Calculations on Ba2Sr6IrPd in Fm-3m with r2SCAN yield an enthalpy of formation of -0.2 eV per atom.
Calculations on Cu3(TeO3)2Cl2 in C2/m with r²SCAN+U+rVV10 yield an enthalpy of formation of -1.0 eV per atom.
Calculations on Ag9Au2Zn in P4/mmm with r2SCAN yield an enthalpy of formation of 0.0 eV per atom.
With r2SCAN, we obtain for Sc2Ni2Ge3 in Cmcm an enthalpy of formation of -0.7 eV per atom.
Calculations on Sr$_{8}$CaCu$_{4}$Re$_{3}$O$_{24}$ in Pm$\bar{3}$m, cubic with r2SCAN yield an enthalpy of formation of -2.3 eV per atom.
With r2SCAN, we obtain for CaIr$_{2}$Zn$_{4}$ in I4/mmm, tetragonal an enthalpy of formation of -0.3 eV per atom.
With r2SCAN, we obtain for Ta$_{2}$V$_{11}$ in R$\bar{3}$m, rhombohedral an enthalpy of formation of 0.0 eV per atom.
Calculations on ScZr5P6 in C2/m with r2SCAN yield an enthalpy of formation of -1.6 eV per atom.
With r²SCAN+rVV10, we obtain for C4H14Cl2NO8Sm in P21 an enthalpy of formation of -1.1 eV per atom.
Calculations on MgPdO$_{3}$ in R3c, rhombohedral with r2SCAN yield an enthalpy of formation of -1.5 eV per atom.
Calculations on Hf$_{3}$V$_{3}$N in Fd$\bar{3}$m, cubic with r2SCAN yield an enthalpy of formation of -0.6 eV per atom.
With r2SCAN, we obtain for LaPd5P in P4/mmm an enthalpy of formation of -0.7 eV per atom.